With r²SCAN-D4//PBE0-D3(BJ), we obtain for the gas-phase reaction AlMeCl2 + HF → AlFCl2 + CH4 a reaction enthalpy at 298 K of -166.4 kJ/mol.
With r²SCAN on HSE06 geometries, we obtain for interstitial W in wurtzite GaN (P63mc) (charge +3, spin 1/2, about Cs symmetry, nucleus: Ga with 4 N at 1.91 to 2.02 Å, 2.91 Å from the atom with the most spin) a quadrupole coupling eQVzz/h of ⁶⁹Ga of 24.9 MHz and a net spin on the atom (in its Voronoi cell) of 0.006 electrons.
With LAK on r²SCAN geometries, we obtain for an In atom (bonded to 5 O; 3.88 Å from the defect) at an O vacancy (charge +2; the missing O was bonded to 3 In; nearest metals In at 2.3 Å, In at 2.5 Å, In at 2.7 Å, In at 3.2 Å and Ga at 3.5 Å) in amorphous InGaZnO4 (cooled at 270 K/ps) (remark: such values missed their lab check, which had only other elements; a learned potential made the glass; the sign means little, as η is near 1) a quadrupole coupling C_Q of ¹¹⁵In of -125 MHz.
Calculations on nitrogen incorporated in place of oxygen in an amorphous Ga-Zn-O network (Ga-to-Zn ratio of 1 to 2) (O site originally coordinated by Ga (1.89 Å) and three Zn (1.96, 2.01 and 2.02 Å)) with HSE06 (relaxed in HSE06) (remark: a learned potential made the glass; not checked against measurements, and a related check on crystals missed; one site in one model) yield a transition level below conduction band (+1/0) of 0.74 eV, a transition level below conduction band (0/-1) of 0.97 eV, a transition level above valence band (+1/-1) of 1.97 eV, a transition level above valence band (+1/0) of 2.08 eV and a transition level above valence band (0/-1) of 1.86 eV.